ReCeCaH6 (F-43m, no. 216)
functional: r2SCAN meta-GGA
mean Bader charge (Ca): 1.48 e
mean Bader charge (Ce): 1.74 e
mean Bader charge (Re): 0.07 e
mean Bader charge (H): -0.55 e

GaCu5Se6 (Fmm2, no. 42)
functional: r2SCAN meta-GGA
mean Bader charge (Cu): 0.49 e
mean Bader charge (Ga): 1.04 e
mean Bader charge (Se): -0.58 e

SnInCa2 (P4/mmm, no. 123)
functional: r2SCAN meta-GGA
mean Bader charge (Ca): 1.30 e
mean Bader charge (In): -1.06 e
mean Bader charge (Sn): -1.53 e

PdTa2Se4S2 (C2/m, no. 12)
functional: r²SCAN+rVV10
mean Bader charge (Pd): 0.20 e
mean Bader charge (Ta): 1.89 e
mean Bader charge (Se): -0.62 e
mean Bader charge (S): -0.75 e

Ru2SbAs3 (Pm)
functional: r2SCAN meta-GGA
mean Bader charge (Ru): -0.07 e
mean Bader charge (Sb): 0.36 e
mean Bader charge (As): -0.07 e

La2PtP2 (P63/mmc)
functional: r2SCAN meta-GGA
mean Bader charge (La): 1.70 e
mean Bader charge (Pt): -0.91 e
mean Bader charge (P): -1.25 e

RbCsB2Cl8 (P-3, no. 147)
functional: r²SCAN+rVV10
mean Bader charge (Cs): 0.89 e
mean Bader charge (Rb): 0.89 e
mean Bader charge (B): 2.04 e
mean Bader charge (Cl): -0.73 e

NiCo3Cr (P-1, no. 2)
functional: r2SCAN meta-GGA
mean Bader charge (Cr): 0.72 e
mean Bader charge (Co): -0.15 e
mean Bader charge (Ni): -0.27 e

Al3OsGd3Ge2 (P-62m, no. 189)
functional: r2SCAN meta-GGA
mean Bader charge (Gd): 1.46 e
mean Bader charge (Os): -4.24 e
mean Bader charge (Al): 1.32 e
mean Bader charge (Ge): -2.05 e

UNaI6 (C2, no. 5)
functional: r²SCAN+U
mean Bader charge (Na): 0.87 e
mean Bader charge (U): 2.02 e
mean Bader charge (I): -0.48 e

HfNaRbF6 (P-31c, no. 163)
functional: r2SCAN meta-GGA
mean Bader charge (Rb): 0.94 e
mean Bader charge (Na): 0.91 e
mean Bader charge (Hf): 2.89 e
mean Bader charge (F): -0.79 e

Hg2K2TeO6 (C2/m, no. 12)
functional: r2SCAN meta-GGA
mean Bader charge (K): 0.86 e
mean Bader charge (Hg): 1.02 e
mean Bader charge (Te): 3.32 e
mean Bader charge (O): -1.18 e

IrFeYO6 (P-31c, no. 163)
functional: r²SCAN+U
mean Bader charge (Y): 2.25 e
mean Bader charge (Fe): 1.98 e
mean Bader charge (Ir): 2.20 e
mean Bader charge (O): -1.07 e

Ca10P6O24Se (P-3, no. 147)
functional: r2SCAN meta-GGA
mean Bader charge (Ca): 1.64 e
mean Bader charge (P): 3.87 e
mean Bader charge (O): -1.59 e
mean Bader charge (Se): -1.46 e

NiRh5Al4 (P4/mmm)
functional: r2SCAN meta-GGA
mean Bader charge (Ni): 0.25 e
mean Bader charge (Rh): -1.72 e
mean Bader charge (Al): 2.09 e

AuCoZr3 (C2/m, no. 12)
functional: r2SCAN meta-GGA
mean Bader charge (Zr): 1.19 e
mean Bader charge (Co): -1.89 e
mean Bader charge (Au): -1.68 e

BiZrMg14 (Amm2, no. 38)
functional: r2SCAN meta-GGA
mean Bader charge (Mg): 0.41 e
mean Bader charge (Zr): -3.44 e
mean Bader charge (Bi): -2.27 e

NiCoCr (Imm2, no. 44)
functional: r2SCAN meta-GGA
mean Bader charge (Cr): 0.67 e
mean Bader charge (Co): -0.23 e
mean Bader charge (Ni): -0.45 e

TlK5Br6 (C2/m, no. 12)
functional: r²SCAN+rVV10
mean Bader charge (K): 0.84 e
mean Bader charge (Tl): 0.66 e
mean Bader charge (Br): -0.81 e

Pd4SrGe (C2/m, no. 12)
functional: r2SCAN meta-GGA
mean Bader charge (Sr): 1.42 e
mean Bader charge (Pd): -0.43 e
mean Bader charge (Ge): 0.31 e

Pt2Pd2Ca2As3 (I-4m2, no. 119)
functional: r2SCAN meta-GGA
mean Bader charge (Ca): 1.47 e
mean Bader charge (Pd): -0.28 e
mean Bader charge (Pt): -0.82 e
mean Bader charge (As): -0.25 e

Zn2Ba (C2/c, no. 15)
functional: r2SCAN meta-GGA
mean Bader charge (Ba): 1.09 e
mean Bader charge (Zn): -0.55 e

CaPd3B (Cmcm)
functional: r2SCAN meta-GGA
mean Bader charge (Ca): 1.41 e
mean Bader charge (Pd): -0.46 e
mean Bader charge (B): -0.01 e

NpAgLiBr6 (P-31c, no. 163)
functional: r²SCAN+U
mean Bader charge (Li): 0.91 e
mean Bader charge (Ag): 0.59 e
mean Bader charge (Np): 2.17 e
mean Bader charge (Br): -0.61 e